Simulation summary

Task: estimate the HSE06 result for Al2Se3 in Cc.
Answer: calculated minimum vertical gap between the valence and conduction bands 2.93 eV, calculated E_gap with SO coupling 2.89 eV, crystal density 3.80 g/cm3 and formation energy with respect to competing phases 16 meV/atom
Measurements on it find a band gap of 3.1 eV (α, monoclinic) and a density of 3.91 g/cm³ (monoclinic).

Q: What does r2SCAN give for Ni4CaO8 in R-3m?
A: The calculated minimum vertical gap between the valence and conduction bands is 0.31 eV.

Task: estimate the HSEsol result for scheelite-type ZnCaF4.
Answer: calculated minimum vertical gap between the valence and conduction bands 7.70 eV, crystal density 4.04 g/cm3 and formation energy with respect to competing phases 13 meV/atom

Q: What does HSEsol give for Sr2OTe in P4/nmm?
A: The calculated minimum vertical gap between the valence and conduction bands is 2.70 eV, the calculated E_gap with SO coupling is 2.47 eV, the crystal density is 5.04 g/cm3 and the formation energy with respect to competing phases is -2 meV/atom.

Q: What does HSE06 give for Cu3PSe3S in Cm?
A: The calculated minimum vertical gap between the valence and conduction bands is 1.51 eV, the calculated E_gap with SO coupling is 1.44 eV, the crystal density is 5.10 g/cm3 and the formation energy with respect to competing phases is 15 meV/atom.

Task: estimate the r²SCAN+rVV10 result for AlSiCN in P3m1.
Answer: calculated minimum vertical gap between the valence and conduction bands 4.76 eV

Q: What does HSE06 give for Cd5Ga2Se8 in I-4m2?
A: The calculated minimum vertical gap between the valence and conduction bands is 1.78 eV.

Q: What does HSE06 give for Au2RbAsS4 in I222?
A: The calculated minimum vertical gap between the valence and conduction bands is 1.89 eV.